Calculated properties

Task: estimate the HISS result for U3O8 (Cmmm) (+2.25% biaxial strain in the (010) plane, other dimensions held).
Answer: maximum local spin moment 0.865 μB

Q: What does vdW-DF-cx give for trigonal Ge4 Ir1 (P3121, no. 152) ((0001)-plane biaxial strain: -4.5%, cell clamped out of plane)?
A: The theoretical VBM–CBM gap is 0.00 eV.

Q: What does LDA give for tetragonal Co6 Mn1 Ti1 (P4/mmm, no. 123) ((001)-plane biaxial strain: +1.5%, cell clamped out of plane)?
A: The D(E) averaged from about 0.2 eV below to about 0.2 eV above E_F is 1.247 states/eV per atom, the maximum local spin moment is 1.448 μB and the spin polarization near the Fermi level is 23.43 %.

Q: What does LDA give for tetragonal Cd1 Sn1 Te4 Zn2 (I-4, no. 82) (remark: doubtful: the gap is so narrow that the bands may be inverted)?
A: The directional harmonic mean hole mass ⟨1/m_h*⟩⁻¹ is 0.438 m_0.

Q: What does LAK give for monoclinic sulphur dioxide (SO2) (Cc, no. 9)?
A: The electron band mass is 3.73 m_0.

Q: What does PBEsol give for CoAuCu2In8 (I4/mmm)?
A: The bulk modulus B_0 is 79 GPa.

Task: estimate the PBEsol result for TiTaCo2Al4 (Pmm2).
Answer: D(E) averaged from about 0.2 eV below to about 0.2 eV above E_F 0.412 states/eV per atom

Task: estimate the AM05 result for tetragonal Cr1 N1 V2 Zn1 (P4/mmm, no. 123) (remark: doubtful).
Answer: magnetic moment per atom 0.05 μ_B/atom